First-principles data

Calculations on the point defect Ca_Y in YLaS3 (P3m1) (substitution level 1/6) with DFT (PBE) (remark: doubtful) yield a total spin magnetic moment of the cell of 0.001 μB and a highest spin moment of any atom of 0.000 μB.
Calculations on the (1 1 0) facet of Al2RhCo (P4/mmm) (6.2 Å thin film) with DFT (PBE) yield a specific surface energy of 1.98 J/m².
With DFT (r2SCAN), we obtain for CsCl-type ScMg a ΔH_f of -0.06 eV per atom.
Calculations on α-cristobalite SiO2 with PBE0@PBE yield a calculated maximum gap around the Fermi energy of 8.295 eV and a calculated occupied-unoccupied gap of 8.295 eV. Measurements on SiO2 (quartz, P3121) find a band gap of 9.0 eV (approximate).